TaW3Se7Te (space group P3m1) / rVV10 / elastic constant C33: 57.81 GPa / elastic constant C44: 13.27 GPa / Voigt-Reuss-Hill Poisson ratio ν_VRH: 0.244
Zr4GaSi (space group I422, tetragonal) / GGA-PBEsol / elastic constant C33: 215.0 GPa / elastic constant C44: 100.3 GPa / unscreened plasma energy averaged over polarisation directions: 4.011 eV / in-plane Drude plasma frequency: 3.601 eV / ħω_p,c: 4.726 eV / ρ × λ (directional average): 12.79 10⁻¹⁶ Ω m²
W3SSe5 (space group P3m1) / rVV10 / elastic constant C33: 50.61 GPa / elastic constant C44: 9.79 GPa / Voigt-Reuss-Hill Poisson ratio ν_VRH: 0.268
IrAg2CuAl4 (space group P3m1, trigonal) / HSE / elastic constant C33: 177.8 GPa / elastic constant C44: 32.73 GPa / Voigt-Reuss-Hill Poisson ratio ν_VRH: 0.358 / longitudinal wave velocity of the polycrystalline aggregate: 4.763 km/s / speed of sound (shear waves, polycrystal): 2.237 km/s / elastic Debye temperature θ_D: 298.7 K
Sc4MgAg (space group P4/mmm) / GGA-PBEsol / elastic constant C33: 70.89 GPa / elastic constant C44: 48.12 GPa / unscreened plasma energy averaged over polarisation directions: 3.021 eV / in-plane Drude plasma frequency: 3.450 eV / ħω_p,c: 1.891 eV / ρ × λ (directional average): 12.00 10⁻¹⁶ Ω m²
AlB2P2Sb (space group P3m1) / GGA-PBEsol / elastic constant C33: 258.1 GPa / elastic constant C44: 64.02 GPa / Voigt-Reuss-Hill Poisson ratio ν_VRH: 0.220 / empirically predicted hardness H_V: 11.14 GPa / longitudinal wave velocity of the polycrystalline aggregate: 7.293 km/s / speed of sound (shear waves, polycrystal): 4.369 km/s
Ag2ZnSiTe4 (space group I-4, tetragonal) / GGA-PBEsol / elastic constant C33: 62.41 GPa / elastic constant C44: 24.46 GPa / Γ-point frequency of the computational cell's topmost phonon branch: 331.3 cm⁻¹ / Voigt-Reuss-Hill Poisson ratio ν_VRH: 0.341 / longitudinal wave velocity of the polycrystalline aggregate: 3.569 km/s / speed of sound (shear waves, polycrystal): 1.752 km/s
TiMoTaSe6 (space group P3m1, trigonal) / rVV10 / elastic constant C33: 50.89 GPa / elastic constant C44: 15.58 GPa / Voigt-Reuss-Hill Poisson ratio ν_VRH: 0.244
Ba3Mg3AsN2H3 (space group R3) / HISS / elastic constant C33: 49.12 GPa / elastic constant C44: 36.87 GPa / Voigt-Reuss-Hill Poisson ratio ν_VRH: 0.236 / longitudinal wave velocity of the polycrystalline aggregate: 4.382 km/s / speed of sound (shear waves, polycrystal): 2.575 km/s / elastic Debye temperature θ_D: 319.9 K
Sn7Ge3PbSi (space group P3m1, trigonal) / GGA-PBEsol / elastic constant C33: 89.63 GPa / elastic constant C44: 21.87 GPa / Γ-point frequency of the computational cell's topmost phonon branch: 301.5 cm⁻¹ / mixing enthalpy with respect to P3m1 Sn7Ge3Si2 and P3m1 Sn7Ge3Pb2: 5.997 meV/atom / Voigt-Reuss-Hill Poisson ratio ν_VRH: 0.278 / longitudinal wave velocity of the polycrystalline aggregate: 3.721 km/s
Sc3AlB8 (space group P6/mmm) / r²SCAN / elastic constant C33: 405.9 GPa / elastic constant C44: 146.3 GPa / Γ-point frequency of the computational cell's topmost phonon branch: 851.3 cm⁻¹ / mixing enthalpy with respect to P6/mmm ScB2 and P6/mmm AlB2: -11.94 meV/atom / Voigt-Reuss-Hill Poisson ratio ν_VRH: 0.145 / longitudinal wave velocity of the polycrystalline aggregate: 11.18 km/s
WNi3Mg2 (space group P4/mmm, tetragonal) / GGA-PBEsol / elastic constant C33: 168.6 GPa / elastic constant C44: 99.28 GPa / Voigt-Reuss-Hill Poisson ratio ν_VRH: 0.278 / longitudinal wave velocity of the polycrystalline aggregate: 5.199 km/s / speed of sound (shear waves, polycrystal): 2.884 km/s / elastic Debye temperature θ_D: 403.6 K
YTiAu2Ge2 (space group P3m1, trigonal) / GGA-PBEsol / elastic constant C33: 118.0 GPa / elastic constant C44: 48.78 GPa / max. atomic spin moment m_s: 0.730 Bohr magnetons / Voigt-Reuss-Hill Poisson ratio ν_VRH: 0.323 / longitudinal wave velocity of the polycrystalline aggregate: 4.123 km/s / speed of sound (shear waves, polycrystal): 2.109 km/s
Ti4Pt (space group R-3m, rhombohedral) / GGA-PBEsol / elastic constant C33: 267.5 GPa / elastic constant C44: 66.11 GPa / unscreened plasma energy averaged over polarisation directions: 3.672 eV / in-plane Drude plasma frequency: 3.720 eV / ρ × λ (directional average): 9.865 10⁻¹⁶ Ω m² / ρ_0λ within the basal plane: 9.419 10⁻¹⁶ Ω m²
MoCuAl4 (space group P4/mmm, tetragonal) / GGA-PBEsol / elastic constant C33: 158.7 GPa / elastic constant C44: 54.68 GPa / unscreened plasma energy averaged over polarisation directions: 4.438 eV / in-plane Drude plasma frequency: 4.409 eV / ħω_p,c: 4.495 eV / ρ × λ (directional average): 14.80 10⁻¹⁶ Ω m²
Cs2SbO3F (space group I4mm, tetragonal) / GGA-PBEsol / elastic constant C33: 27.14 GPa / elastic constant C44: 12.23 GPa / Voigt-Reuss-Hill Poisson ratio ν_VRH: 0.222 / longitudinal wave velocity of the polycrystalline aggregate: 3.463 km/s / speed of sound (shear waves, polycrystal): 2.071 km/s / elastic Debye temperature θ_D: 259.2 K